Relaxed structures from a DFT study of F on N's site next to Fe on Ga's site in GaN (P63mc)

They can include metastable forms, forms that only their symmetry keeps from distorting, and reference structures, such as a clean host or a free molecule. Many lattices were held, and may come from another functional. Learned potentials proposed many of the starting structures, and made any amorphous part.

A supercell with the defect (1 F, 1 Fe, 77 Ga and 77 N atoms, charge +1, net moment 4 μB), relaxed in HSE06:
156
Lattice="11.1438 -2.7574 5.1846 -1.592 -8.2721 10.3692 6.3679 -5.5148 -10.3692" pbc="T T T"
N 7.961 -6.432 -8.408
Ga 6.366 -7.355 -7.783
N 6.366 -7.358 -5.827
N 9.559 -7.36 -5.823
N 12.735 -7.347 -5.803
N 4.775 -4.597 -5.825
Ga 6.37 -9.194 -5.187
Ga 7.963 -6.459 -5.221
Ga 4.776 -6.436 -5.193
Ga 11.145 -6.433 -5.183
N 6.368 -9.195 -3.23
N 9.551 -9.196 -3.226
N 12.737 -9.194 -3.234
N 15.92 -9.191 -3.229
N 7.962 -6.451 -3.235
N 4.777 -6.441 -3.241
N 11.142 -6.434 -3.225
N 3.181 -3.673 -3.24
N 6.362 -3.672 -3.223
Ga 7.965 -4.599 -2.861
Ga 4.772 -10.112 -2.595
Ga 7.959 -10.116 -2.592
Ga 11.15 -10.117 -2.598
Ga 14.327 -10.111 -2.594
Ga 6.354 -7.361 -2.608
Ga 9.565 -7.366 -2.601
Ga 12.741 -7.36 -2.597
Ga 15.919 -7.355 -2.596
Ga 4.757 -4.61 -2.595
F 8.229 -4.75 -0.743
N 4.7 -4.648 -0.676
N 6.364 -12.865 -0.636
N 4.77 -10.116 -0.641
N 7.958 -10.104 -0.636
N 11.157 -10.118 -0.643
N 14.332 -10.107 -0.642
N 3.179 -7.368 -0.639
N 9.571 -7.37 -0.642
N 12.737 -7.355 -0.642
N 6.364 -7.349 -0.648
N 11.17 -4.603 -0.643
N 3.176 -1.834 -0.639
Ga 4.774 -11.954 0.004
Ga 11.15 -11.956 -0.003
Ga 7.954 -11.946 0.004
Ga 14.331 -11.94 0.001
Ga 6.353 -9.215 -0.001
Ga 9.573 -9.229 0
Ga 12.743 -9.194 0
Ga 4.756 -6.434 0.007
Ga 11.161 -6.444 0.01
Ga 14.328 -6.435 -0.004
Ga 3.16 -3.678 0.001
Ga 1.591 -0.915 0.004
Ga 7.97 -6.656 0.065
Fe 6.03 -3.482 0.127
N 6.369 -9.184 1.95
N 7.963 -6.433 1.948
N 9.553 -3.68 1.95
N 9.552 -14.699 1.959
N 4.778 -11.948 1.96
N 7.957 -11.944 1.961
N 11.146 -11.947 1.952
N 14.329 -11.949 1.954
N 3.186 -9.192 1.953
N 9.555 -9.189 1.951
N 12.738 -9.191 1.953
N 1.591 -6.434 1.953
N 4.773 -6.433 1.957
N 11.144 -6.433 1.955
N 3.176 -3.681 1.959
N 6.364 -3.675 2.039
Ga 6.368 -12.868 2.594
Ga 9.555 -12.864 2.588
Ga 12.736 -12.865 2.593
Ga 4.774 -10.108 2.588
Ga 7.961 -10.105 2.586
Ga 11.15 -10.112 2.593
Ga 14.327 -10.114 2.593
Ga 3.179 -7.354 2.592
Ga 6.349 -7.352 2.604
Ga 9.568 -7.359 2.608
Ga 12.741 -7.356 2.595
Ga 1.587 -4.597 2.594
Ga 4.763 -4.6 2.618
Ga 7.946 -4.588 2.593
Ga 11.159 -4.605 2.61
Ga 3.189 -1.842 2.586
Ga 6.365 -1.828 2.618
N 9.559 -12.868 4.546
N 12.735 -12.872 4.546
N 1.605 -10.114 4.54
N 4.781 -10.104 4.543
N 7.965 -10.102 4.54
N 11.144 -10.111 4.545
N 3.183 -7.353 4.545
N 9.546 -7.352 4.548
N 12.715 -7.354 4.545
N 6.368 -7.349 4.546
N 1.59 -4.597 4.549
N 7.967 -4.6 4.544
N 14.326 -15.628 4.551
N 6.37 -12.868 4.568
N 4.769 -4.603 4.567
N 11.142 -4.594 4.551
Ga 7.982 -11.935 5.149
Ga 12.735 -14.705 5.192
Ga 14.322 -11.954 5.184
Ga 4.759 -11.936 5.159
Ga 11.151 -11.947 5.181
Ga 3.188 -9.186 5.182
Ga 6.373 -9.186 5.179
Ga 9.559 -9.189 5.183
Ga 12.737 -9.191 5.182
Ga 1.596 -6.433 5.186
Ga 4.772 -6.438 5.193
Ga 7.958 -6.432 5.189
Ga 11.137 -6.434 5.189
Ga 3.182 -3.683 5.188
Ga 6.368 -3.679 5.178
Ga 9.55 -3.679 5.19
N 12.737 -14.706 7.142
N 7.975 -11.943 7.134
N 11.147 -11.948 7.137
N 3.18 -9.191 7.13
N 6.376 -9.189 7.128
N 9.554 -9.192 7.139
N 1.589 -6.436 7.139
N 4.775 -6.442 7.144
N 7.96 -6.434 7.139
N 11.141 -6.435 7.139
Ga 9.57 -12.874 7.767
Ga 12.742 -12.869 7.772
Ga 1.595 -10.111 7.778
Ga 4.779 -10.086 7.775
Ga 7.961 -10.096 7.763
Ga 11.148 -10.109 7.774
Ga 0.001 -7.353 7.78
Ga 3.181 -7.354 7.781
Ga 6.37 -7.351 7.78
Ga 9.55 -7.35 7.773
N 7.958 -10.111 9.723
N 11.144 -10.112 9.731
N 4.786 -10.019 9.695
N 3.174 -7.334 9.733
N 6.383 -7.345 9.732
N 9.552 -7.349 9.728
Ga 11.187 -11.946 10.372
Ga 8.16 -11.847 10.436
Ga 3.175 -9.171 10.37
Ga 6.361 -9.176 10.378
Ga 9.57 -9.168 10.369
N 11.142 -11.949 12.322
N 6.368 -9.191 12.329
N 9.549 -9.196 12.32
Ga 7.954 -10.095 12.976
